Computed values

cubic boron arsenide, Ge substituting for B (Ge_B), charge +1, no free-carrier scattering, 1e20 defects/cm³ / PBEsol (partly with r2SCAN force constants) + T-matrix and Boltzmann transport (remark: the same calculation in r2SCAN missed its lab check on dopants that give free carriers; from a small supercell, whose images affect the defect strongly) / lattice thermal conductivity κL at 300 K in the mass-only approximation for defect scattering 236 W m-1 K-1 / phonon thermal conductivity at 300 K with defect-induced force-constant changes but no mass difference 280 W m-1 K-1
amorphous-phase In2O3, O atom (bonded to 4 In; 3.20 Å from the defect) at an O vacancy holding one H (charge +1; as H on metal; the missing O was bonded to 4 In; nearest metals In at 1.8 Å, In at 2.6 Å, In at 2.6 Å, In at 3.6 Å and In at 3.6 Å) / HSE06 on r2SCAN geometries (remark: such values missed their lab check; a learned potential made the glass; includes a lasting rearrangement of the glass) / ¹⁷O quadrupolar coupling constant C_Q 2.06 MHz
gas-phase protolysis Ni(CH2CHCH2)Cp + N2H4 → Ni(CH2CHCH2)(NH2NH) + CpH / ωB97X-D3(BJ) / length of the new nickel–nitrogen bond in the first reaction product 1.85 Å / Mayer bond order (MBO) of the newly formed Ni–N bond in the first product 1.30 / net atomic charge of Ni in the first product by Hirshfeld partitioning 0.09 e / H-C distance (new bond, second product) 1.11 Å / Mayer bond order of the new H-C bond in the second product 0.92
OH-terminated amorphous InGaZnO4 (6.9 OH nm⁻²), Cl atom (bonded to Ta, and to Zn of the surface) of intact adsorbed TaCl5, coverage 0.86 per nm² / r2SCAN on r2SCAN+rVV10 geometries (remark: one small patch, and a learned potential made the glass; the surface is metastable, as it has a lower form; at best metastable, as a reacted form is lower; a bond of the surface opens) / ground-state q_Bader(Cl) -0.65 e / q_Bader(Cl) with the core hole (hole charge included) 0.01 e / Bader electrons gained by the adsorbate upon core-hole creation (overestimates the charge transfer) 0.20
the second transition state in the aqueous cleavage of the Si-N bond of Si(NH2)F2-NHSiH3 (a cluster model of silicon nitride) by HF, 3 further explicit waters, etchant at 1 mol/L, associative path; at this point: Si-O forms / ωB97M-V/SMD//B3LYP-D4 / Wiberg bond order between the central Si and the leaving N 0.76 / intrinsic atomic orbital partial charge on the central silicon atom 1.95 e / net atomic charge of the leaving N from IAO population analysis -1.21 e / Si-O WBO (bond being formed) 0.07
MoHCp2 adsorbed on Mo(111) / rev-vdW-DF2 (remark: some starts fell apart, so it may be short-lived) / nearest-neighbour distance from adsorbate Mo to surface Mo 2.44 Å / smallest bond length between C of the adsorbate and Mo of the surface 2.32 Å / smallest bond length between H of the adsorbate and Mo of the surface 1.94 Å / max. Mo-C bond length (adsorbate) 2.64 Å / max. C-C bond length (adsorbate) 1.44 Å / d_Mo–H of the adsorbed species 1.88 Å
ionizing collision of an electron with a free NbFCl2 molecule producing NbCl2 + F⁺ + 2e / r2SCAN-D4//ωB97X-D3(BJ) (remark: not checked against measurements) / thermochemical onset at 0 K 23.41 eV
formation of [CoBr(H2O)5]⁺ from [Co(H2O)6]²⁺ and Br⁻ in water with loss of H2O / ωB97M-V/SMD//B3LYP-D4 with 12 explicit outer waters (remark: this method missed its lab check; the method's mean absolute error on like measurements is 1.8 log units) / log K for binding at 25 °C 0.4 / ΔG° of reaction at 25 °C -2.4 kJ mol⁻¹
Al(acac)I* + I* formation from Al(acac)I2* at the Al/Rh-terminated (110) facet of RhAl, acac: acetylacetonate / harmonic transition-state theory on r2SCAN+rVV10//rev-vdW-DF2 (remark: the same calculation in rev-vdW-DF2 missed its lab check on barriers; a pose with a barely broken bond is lower; the barrier may be too low, as DFT didn't follow the whole path) / log10 of the reverse rate constant in s⁻¹ at 300 °C, per site at unit coverages 10.7
gaseous AlCl(NH2)2, name: diamidochloroaluminium / ωB97X-D3(BJ) / Al–Cl interatomic distance 2.098 Å / central atom–ligand distance d(Al–N) 1.761 Å / Cl–Al–N interatomic angle 118 degrees / bond angle ∠(N–Al–N) 124 degrees
bare C54-phase TiSi2(001), reaction [CH3O]* + Hf(NMe2)4 → NMe2* + [CH3O]Hf(NMe2)3 (Hf(NMe2)4 = tetrakis(dimethylamido)hafnium) at a full inhibitor layer of trimethoxy(propyl)silane (bound by Si(nPr)(OMe)3 → SiC5H13O2* + CH3O*; 1.3 per nm²), 1.57 nm² cell / r2SCAN+rVV10 (remark: an unconfirmed saddle; the slab has a lower form) / r‡(Hf–O) for the reacting atoms 3.03 Å / r‡(Hf–N) for the reacting atoms 2.07 Å / r‡(N–Si) for the reacting atoms 3.21 Å
amorphous In-Ga-Zn oxide (In:Ga:Zn = 1:3:2), O atom (neighbours Ga at 1.81 Å (which has 3 O), Ga at 1.90 Å (4 O), Zn at 2.09 Å (4 O); 2.7 Å from the defect) at an O vacancy (charge +2; the missing O was bonded to 2 Ga and 1 Zn; nearest metals Ga at 2.3 Å, Zn at 2.7 Å, Ga at 3.2 Å, Ga at 3.4 Å and Zn at 3.5 Å) / HSE06 on r2SCAN geometries (remark: such values missed their lab check; a learned potential made the glass) / ¹⁷O quadrupolar coupling constant C_Q 4.54 MHz / η (EFG) 0.62
bare Cu(111) slab, bis(ethylcyclopentadienyl)ruthenium adsorbed on a full inhibitor layer of hexanethiol (bound by HexSH → C6H13S* + ½ H2; 6.1 per nm²), less one molecule per cell,, 1.48 nm² cell / rev-vdW-DF2//r2SCAN+rVV10 (remark: not checked against measurements) / adsorption energy of the intact molecule, negative when bound -0.54 eV
Hf2Ag (space group I4/mmm), r2SCAN structure / r2SCAN + SOC + Boltzmann transport with a constant mean free path (remark: the same calculation in r2SCAN missed its lab check) / ordinary Hall coefficient R0 at 295 K in a weak field parallel to a (negative for electron-like carriers) 6.03 ×10⁻¹⁰ m³/C / low-field ordinary Hall coeff. (295 K, B ∥ c, n-type negative) 3.06 ×10⁻¹⁰ m³/C / orientationally averaged weak-field ordinary Hall coefficient at 295 K 5.04 ×10⁻¹⁰ m³/C
gas-phase reaction In(acac)3 + HF → InF(acac)2 + Hacac, acac: acetylacetonato / ωB97M(2)//PBE0-D3(BJ) (remark: not checked against measurements; the saddle lies below the separated products; the barrier from the reactants' complex may be much higher) / HTS − ΣH(separated reactants) at 298 K, one step 15.4 kJ mol⁻¹
ZrO2(-111) (monoclinic, hydroxylated, bridging OH at 4.5 nm⁻²), C atom (in C6H13S; bonded to 2 H and 2 C; one of 4 alike) of reacted HexSH (split into C6H13S (on Zr) and H (on O)), coverage 0.75 per nm² / HSE06 ΔSCF on r2SCAN+rVV10 geometries (remark: its lab check passed, but had no case like this; other products may be lower) / binding energy Eb of the carbon 1s level with respect to the vacuum level of the surface without adsorbates (calibrated to one measured line) 289.23 eV
second intermediate in the aqueous cleavage of the Si-N bond of Si(NH2)3-NHSi(CH3)3 (a cluster model of SiCN) by water (helped by H3PO4), 3 further explicit waters, etchant at 1 mol/L, associative path; at this point: adduct / B3LYP-D4/C-PCM / length of the Si–N bond to the leaving group 1.752 Å / internuclear separation R(Si–O) of the new bond 1.676 Å / angle subtended at the central atom by the added group and the leaving group 112 degrees
cation-deficient wurtzite Al0.75Sc0.25N with 2.08% of cation sites vacant to compensate Zr on 6.25% of cation sites, stress-free, one quasi-random Al32Sc12Zr3N48 cell / r2SCAN+rVV10 (remark: this method missed its lab check) / kt^2 19.8 %
Al2O3 on Si(001) with a SiO2 interlayer, interface 2, the first interface of SiO2 with Al2O3 / HISS (remark: one small model of the interface; the same calculation in HSE06 missed its lab check) / valence band offset, VBM of amorphous SiO2 minus VBM of amorphous Al2O3 -0.50 eV / conduction band minimum of amorphous Al2O3 relative to the conduction band minimum of amorphous SiO2 -1.54 eV
O2 on Se's site in free-standing monolayer 1T-HfSe2 / dielectric-dependent range-separated hybrid r2SCAN (remark: a charge is only barely stable) / q_max (stable charge states) 2 e / minimum stable defect charge q_min -2 e
substitutional Br at a site 5.2 Å below the Rh(110) surface / r2SCAN+rVV10 on rescaled rev-vdW-DF2 geometries (remark: the same calculation in rev-vdW-DF2 missed its lab check on pure metals) / Br_Rh defect formation energy with chemical potentials fixed by gas-phase HBr minus ½ H2 for Br and the elemental solid for Rh 3.27 eV
CH2C(C)C(C)CO/Ru(0001) / rev-vdW-DF2 / smallest bond length between C of the adsorbate and Ru of the surface 1.99 Å / max. C-C bond length (adsorbate) 1.50 Å / d_C–H of the adsorbed species 1.09 Å / d_C–O of the adsorbed species 1.20 Å
the product complex of the gas-phase ligand exchange SiH2Cl2 + Al(C2H5)3 → SiHCl2CH2CH3 + AlH(C2H5)2, singlet / ωB97X-D3(BJ) / entropy relative to the separated reactants at 298 K and 1 bar -172.1 J/(mol K) / d(Cl–Al) of the additional bond between the reactants 2.54 Å / order of the additional chlorine-aluminum bond between the two reacting species from Mayer analysis 0.31 / Hirshfeld charge of the first reactant fragment 0.04 e
a-SiO2/a-InGaZnO4 stack, O atom (bonded to 1 Si at 1.60 Å and 1 In at 2.07 Å with an angle of 131°; 5.4 Å from the defect's centre; 0.1 Å into the amorphous InGaZnO4 from the interface) at an O vacancy with added N (charge -1; 0.9 Å into the amorphous InGaZnO4 from the interface) in a stack / HSE06 hybrid DFT (remark: one small model of the interface) / ground-state intrinsic atomic orbital (IAO) charge on the oxygen atom -0.90 e